adsorbate reaction HBr* + O* ⟶ OH* + Br* on the (321) surface of molybdenum by harmonic transition-state theory on RPBE//rev-vdW-DF2 → log10 k_fwd (s⁻¹ per site, unit coverages) at 200 °C 13.0, log10 k_fwd (s⁻¹ per site, unit coverages) at 300 °C 13.1, log10 k_fwd (s⁻¹ per site, unit coverages) at 400 °C 13.1, log10(k_rev/s⁻¹) at 300 °C, per site at unit coverages -4.2
LiPt [No. 187], grain-boundary-free, perfectly rough surfaces (p = 0), orientationally averaged by PBEsol + a Boltzmann size-effect model (remark: not checked against measurements; its bulk resistivity comes from a calculation that missed its lab check) → film resistivity ρ at t = 5 nm, T = 295 K 20.3 uOhm cm, film resistivity ρ at t = 10 nm, T = 295 K 13.7 uOhm cm, film resistivity ρ at t = 20 nm, T = 295 K 10.0 uOhm cm, film resistivity ρ at t = 50 nm, T = 295 K 7.64 uOhm cm
AlN(0001), with NH2 on three in four of the top Al atoms and NH3 on the rest, band of the symmetric N-H stretch of weakly hydrogen-bonded NH2 bonded to Al (6 modes per cell), 1.0 nm² cell by r²SCAN+rVV10 (remark: the slab has an unscreened polarization field) → average interatomic distance in the bonds that stretch 1.012 angstrom, Cartesian harmonic force constant k coupling the two atoms along their bond 41.3 eV/Å², H-bond length d(H···N) 2.34 angstrom
a shorted capacitor of polar (Pca21) Hf0.5Zr0.5O2 (001) between TaN(001) electrodes, 8 cation planes thick, ordered alloy, rock-salt TaN strained to fit the film, abrupt single-domain model, polarization counted from cubic fluorite, planes counted from the interface that the polarization points away from by r²SCAN+rVV10 (remark: not checked against measurements; the electrode is strained by up to 6.9%) → layer-resolved out-of-plane cation–anion polar shift (cation layer 2) 0.39 angstrom, layer-resolved out-of-plane cation–anion polar shift (cation layer 3) 0.27 angstrom, layer-resolved out-of-plane cation–anion polar shift (cation layer 4) 0.27 angstrom, layer-resolved out-of-plane cation–anion polar shift (cation layer 5) 0.27 angstrom, layer-resolved out-of-plane cation–anion polar shift (cation layer 6) 0.26 angstrom, layer-resolved out-of-plane cation–anion polar shift (cation layer 7) 0.26 angstrom
bare Ir(111) surface, reaction RuO4 → RuO3* + O*, surface cell area 1.02 nm², p = 10 Pa by transition-state theory on optB88-vdW//r²SCAN+rVV10 (remark: r2SCAN+rVV10 missed its lab check on sticking probabilities; a higher saddle may lie on the way; a lower, reacted state exists; an upper limit; no saddle was found) → log10(r_net / s⁻¹) per site at 150 °C, competing reactions neglected 4.3, log10(r_net / s⁻¹) per site at 250 °C, competing reactions neglected 4.3, log10(r_net / s⁻¹) per site at 350 °C, competing reactions neglected 4.2, log10(r_net / s⁻¹) per site at 450 °C, competing reactions neglected 4.2
β-ZrF4 (100) facet, reaction Zr(py)* + 4 F* → Zr vacancy + ZrF4(py)(g) (py = pyridine) at a top Zr atom (originally bonded to 6 F), A = 1.54 nm² per surface cell by rev-vdW-DF2//r²SCAN+rVV10 (remark: not checked against measurements) → energy to desorb the etch product 3.10 eV
C(CHCH2)CHCHCHCHCH ring adsorbed on Ru(10-11) by detailed balance with unit sticking on RPBE//rev-vdW-DF2 (remark: the same calculation in rev-vdW-DF2 missed its lab check on binding energies) → log10 of the desorption rate constant in s⁻¹ at 200 °C 1.2, log10 of the desorption rate constant in s⁻¹ at 300 °C 4.4, log10 of the desorption rate constant in s⁻¹ at 400 °C 6.7
alpha-quartz silica, C substituting for Si neighboring a Cu interstitial, charge +2, spin 1/2, about C1 symmetry, nucleus: O with 2 Si at 1.67 to 1.68 Å and 1 Cu at 1.94 Å, 1.94 Å from the atom with the most spin by PBEsol on HSE06 geometries → isotropic part of the ¹⁷O hyperfine tensor -13.2 MHz, electron–nuclear dipolar coupling constant T for ¹⁷O (A∥ = A_iso + 2T) -5.52 MHz, CQ(¹⁷O) 5.07 MHz, site spin magnetisation (Voronoi-cell integration) 0.029 electrons
amorphous InGaZnO4 (cooled at 3 K/ps), In atom (bonded to 4 O and 1 H; to 5 O without the defect; 2.13 Å from the defect) at an O vacancy holding two H (charge 0; as two H on metals; the missing O was bonded to 3 In and 1 Zn; nearest metals Zn at 1.9 Å, In at 2.2 Å, In at 2.2 Å, In at 2.3 Å and Ga at 3.1 Å) by LAK on r²SCAN geometries (remark: such values missed their lab check, which had only other elements; a learned potential made the glass) → ¹¹⁵In quadrupole coupling C_Q (eQV_zz/h) 183 MHz
Pt(MeCp)Me3 adsorbed on chlorinated monoclinic HfO2(-111), with 2.3 terminal Cl and 6.9 bridging Cl per nm², molecular adsorption, coverage 0.76 nm⁻² by r²SCAN+rVV10 (remark: not checked against measurements) → adsorption energy (negative if bound) -0.61 eV
hydroxylated monoclinic ZrO2(-111), with 4.5 bridging OH per nm², Br atom (bonded to Zr of the surface; accepting 2 H bonds from O) of reacted HBr (split into Br (on Zr) and H (on O)), coverage 0.75 per nm² by r²SCAN ΔSCF on r²SCAN+rVV10 geometries (remark: its lab check passed, but had no case like this; other products may be lower) → Br 3d5/2 core-level binding energy (CLBE, from the surface's pre-adsorption vacuum level, aligned to one measured peak) 73.22 eV
gas-phase DEA channel Fe(CO)2(NO)2 + e⁻ → Fe(CO)2(NO)⁻ + NO by r²SCAN-D4//ωB97X-D3(BJ) (remark: not checked against measurements; a ground state's spin is unsure) → thermochemical threshold Eth(0 K) 0.54 eV
H/Si(100)-(2×1) at one H per dimer atom, reaction Si-H* + SiH4 → Si-SiH3* + H2, slab cell with a surface area of 1.18 nm² by r²SCAN+rVV10 → H-H separation at the saddle point (bond formed in the reaction) 1.06 angstrom, Si-Si separation at the saddle point (bond formed in the reaction) 2.52 angstrom, Si-H interatomic distance at the TS geometry (shorter of two bonds broken in the reaction) 1.66 angstrom, silicon–hydrogen distance in the transition state for the longer of the two such bonds broken in the reaction 1.83 angstrom, minimum possible magnitude of the transition state's imaginary frequency 1143 cm⁻¹
Si-site C at the (131) twin boundary in the C54 phase of TiSi2, one solute atom per 0.73 nm², substituted for Si lying 0.5 Å from the boundary plane, a and c taken as the shortest and longest axes by r²SCAN (remark: not checked against measurements; the solute relaxes over 1 Å off that site) → segregation energy relative to a substitutional site in bulk TiSi2 (negative = favorable segregation) -1.24 eV
amorphous In-Ga-Zn oxide (In:Ga:Zn = 1:2:1), O atom (bonded to 3 In; to 4 In without the defect; 3.28 Å from the defect) at an O vacancy holding one H (charge -1; as H on metal; the missing O was bonded to 3 In and 1 Ga; nearest metals Ga at 2.3 Å, In at 2.3 Å, In at 2.4 Å, In at 2.5 Å and Zn at 3.1 Å) by LAK on r²SCAN geometries (remark: such values missed their lab check; a learned potential made the glass; it may ionize in a larger cell; metals trap two of the electrons, and in HSE06 such forms are almost never as stable as charge +1; includes a lasting rearrangement of the glass) → NQCC C_Q for ¹⁷O 2.18 MHz
amorphous In-Ga-Zn oxide (In:Ga:Zn = 1:1:2), O atom (neighbours Ga at 1.84 Å (which has 5 O), Zn at 1.98 Å (4 O), In at 2.11 Å (5 O), In at 2.35 Å (6 O)), defect-free, quenched sample 3, 1 eV broadening, energy scale calibrated to ZnO's measured peak by r²SCAN with half a core hole (remark: such values missed their lab check; a learned potential made the glass) → O K-edge onset energy (σ = 0.25 Mb) 532.24 eV, O K-edge absorption centroid position in the 528–548 eV window 539.12 eV, location of the 1st of 2 maxima in the O K-edge absorption cross-section 537.0 eV, E_peak (O K-edge XAS, 2nd of 2 peaks) 541.4 eV
rhodium [No. 225], B–vacancy complex, equilibrated vacancies, P_B2H6 = P_H2 = 1 bar, provided no compound phase forms by r²SCAN+rVV10 on rescaled r²SCAN geometries (remark: not checked against measurements) → log₁₀ ceq (dissolved B atoms per host atom, T = 100 °C) -6.6
Si dangling bond back-bonded to three O atoms near the interface of SiO2 on the polar (0001) and (000-1) faces of 4H-SiC, 4.6 Å into the amorphous SiO2 from interface 1, the Si face, (0001), of 4H-SiC against SiO2, total charge 0, reaction: Si-Cl + H2O → Si-OH + HCl by r²SCAN + transition-state theory with a kT/h prefactor (remark: one path at one site in one model; an end point may not be fully relaxed; a higher saddle may be missing; the path dips below its end; the products have a lower arrangement; not checked against measurements) → log10(k_rev/s⁻¹) with zero-point energy correction at 125 °C -4.4, log10(k_rev/s⁻¹) with zero-point energy correction at 400 °C 2.9
BiF⁻ + F dissociation channel of electron attachment to an isolated BiF2 molecule by B2GP-PLYP-D3(BJ)//ωB97X-D3(BJ) (remark: not checked against measurements) → thermochemical threshold Eth(0 K) 2.42 eV
gas-phase dissociative electron attachment e⁻ + NiF(acac) → NiF + acac⁻, acac: acetylacetonato by r²SCAN-D4//ωB97X-D3(BJ) (remark: not checked against measurements; an electronic state is unsure) → thermochemical threshold Eth(0 K) 1.83 eV
SrTiO3 perovskite with 1 W on Ti sites and 1 strontium vacancy per 8 f.u., lowest arrangement found, stress-free, space group R3 by PBEsol (remark: not checked against measurements) → wavenumber of the lowest-lying optic mode at the Brillouin-zone centre (39-atom cell, no LO–TO splitting) 45 cm⁻¹, ω_max(Γ) (optical modes, 39-atom cell, no LO-TO splitting) 889 cm⁻¹
CO on bare hex-La2O3(0001), molecular adsorption, coverage 0.83 nm⁻² by r²SCAN+rVV10 → shortest interfacial C-La bond, adsorbate C to substrate La 2.92 angstrom, largest change in C-O bond length on adsorption 0.000 angstrom
PdSn3 [Cmce], r2SCAN structure, axes b < c < a by LAK → specific Sharvin conductance, (111) plane 0.379 ×10¹⁵ S/m²
2-cation-layer free-standing (001) slab of α-PbO2-structured GeO2 (Pbcn), indexed with a = 4.3 Å, b = 5.3 Å, c = 4.8 Å, no adsorbates by one-shot HSE06 on r²SCAN+rVV10 orbitals and geometries (remark: not checked against measurements; the film left that phase as it relaxed, and what it became depends on the search) → surface excess energy per unit area relative to the parent crystal, averaged over both sides 0.743 J/m², relative energy with respect to the bulk rutile phase (P42/mnm) 646.6 meV per cation
Σ13 (431)[-111] symmetric tilt grain boundary in fluorite CoSi2 by r²SCAN (remark: not checked against measurements; may include another fault beside the boundary; a lower structure may exist) → interfacial work of separation 2.92 J/m²
cobalt monosilicide [No. 198], Si-on-Co antisite defect by r²SCAN → defect relaxation volume (216-site supercell) 5.3 Å3, distance from the point-defect atom to the closest silicon atom 2.43 angstrom, Q_Bader(Si), defect atom 0.26 e
Al2Mg [No. 141] by r²SCAN (remark: not checked against measurements) → specific Sharvin conductance, (001) plane 0.913 ×10¹⁵ S/m², specific Sharvin conductance, (100) plane 1.00 ×10¹⁵ S/m², specific Sharvin conductance, (110) plane 1.04 ×10¹⁵ S/m², specific Sharvin conductance, (101) plane 0.997 ×10¹⁵ S/m², specific Sharvin conductance, (111) plane 1.03 ×10¹⁵ S/m², average Sharvin conductance per unit area over all plane orientations 0.986 ×10¹⁵ S/m²
amorphous In2O3 (a-In2O3), In atom (bonded to 5 O at 2.04 to 2.22 Å), quenched, defect-free, sample ID 2 by r²SCAN (remark: such values missed their lab check, which had only other elements; a learned potential made the glass) → ¹¹⁵In quadrupole coupling C_Q (eQV_zz/h) -187 MHz, asymmetry parameter of the nuclear quadrupole interaction 0.79
gaseous GaF3(OMe2), name: (dimethyl ether)trifluorogallium by ωB97M-V//ωB97X-D3(BJ) → O 2p contribution to the orbital from which the electron is removed in vertical ionisation 59 %, H 1s contribution to the orbital from which the electron is removed in vertical ionisation 20 %, C 2p contribution to the orbital from which the electron is removed in vertical ionisation 11 %, F 2p contribution to the orbital from which the electron is removed in vertical ionisation 7 %, RMS radius of the orbital vacated by vertical ionization 1.6 angstrom
gas-phase reaction YH3 → YH2 + H by ωB97M-V//PBE0-D3(BJ) (remark: not checked against measurements) → BDE at 298 K 306.0 kJ/mol, free energy change ΔG for the reaction at 298 K, 1 bar 274 kJ/mol, free energy change ΔG for the reaction at 500 K, 1 bar 252 kJ/mol, free energy change ΔG for the reaction at 700 K, 1 bar 230 kJ/mol
gas-phase dissociative electron attachment e⁻ + TiH(NHMe)3 → Ti(NHMe)3⁻ + H by B2GP-PLYP-D3(BJ)//ωB97X-D3(BJ) (remark: not checked against measurements; a ground state's spin is unsure) → thermochemical threshold Eth(0 K) 2.99 eV
Ti3AlC(001)/a-HfO2/Ti3AlC(001) stack, O atom (bonded to 1 Al at 1.85 Å and 3 Hf at 2.04 to 2.76 Å; 1.8 Å into the amorphous HfO2 from the electrode's outer plane) in a stack by r²SCAN (remark: one small model of the interface; the stack's own moments are left out) → q_Bader(O) in the ground state -1.53 e, increase in electron population on the core-hole atom from states within about 1 eV of the Fermi energy -0.02